Calculated properties

Task: estimate the r2SCAN result for the (10-1) surface of La2Cu7Ga3 (P2/m).
Answer: surface energy γ 1.2 J m⁻²

Task: estimate the r2SCAN+rVV10 result for the (101) surface of BiIn3Te4 (I4/mmm).
Answer: surface energy γ 0.4 J m⁻²

Task: estimate the r2SCAN+rVV10 result for the (110) surface of NiGa3(NO2)4(NO3)16 (P1) (remark: may be polar).
Answer: surface energy γ 0.2 J m⁻²

Task: estimate the r2SCAN result for the (10-14) surface of calcium titanium phosphate (R-3).
Answer: surface energy γ 0.9 J m⁻²

Q: What does RPBE give for the (001) surface of Pd5Au7 (C2/m)?
A: The surface energy γ is 0.7 J m⁻².

Q: What does r2SCAN give for the (010) surface of ditantalum silicide (Fddd)?
A: The surface energy γ is 2.6 J m⁻².

Task: estimate the r2SCAN result for the (10-11) surface of Ta3SiC2 (P63/mmc).
Answer: surface energy γ 2.0 J m⁻²

Q: What does r2SCAN give for the (10-11) surface of ZrOsGe (P-62m)?
A: The surface energy γ is 2.2 J m⁻².

Task: estimate the r2SCAN result for the (103) surface of C11b HfPd2.
Answer: surface energy γ 1.9 J m⁻²

Task: estimate the r2SCAN result for the (010) surface of Rh3Cd2Sn (Cmmm).
Answer: surface energy γ 1.3 J m⁻²

Q: What does r2SCAN give for the (100) surface of cesium sodium gadolinium chloride (Fm-3m)?
A: The surface energy γ is 0.2 J m⁻².

Task: estimate the r2SCAN result for the (20-23) surface of ZrTiAs2 (P63mc).
Answer: surface energy γ 1.4 J m⁻²

Q: What does r2SCAN give for the (010) surface of CaB2C6 (Fmm2) (remark: may be polar)?
A: The surface energy γ is 1.1 J m⁻².

Task: estimate the r2SCAN result for the (100) surface of Co4Pd5 (I4/mmm).
Answer: surface energy γ 1.8 J m⁻²

Task: estimate the r2SCAN result for the (01-11) surface of Mg3SeS2 (P-3m1).
Answer: surface energy γ 0.6 J m⁻²

Task: estimate the r2SCAN result for the (001) surface of Cu2MgSnTe4 (I-42m) (remark: may be polar).
Answer: surface energy γ 0.7 J m⁻²